First-principles data

When a tetragonal YRu2Si2(100) slab (I4/mmm, #139) (8.3-Å-thick slab) is calculated with GGA-PBE (remark: doubtful: it includes the strain energy of another functional's geometry), the surface energy is 2.19 J/m².

We ran PW91 on a rhombohedral Li2TaSbO6(11-20) slab (R-3, #148) (10.4-Å-thick slab) (remark: doubtful: it includes the strain energy of another functional's geometry) and found that its surface energy is 1.23 J/m².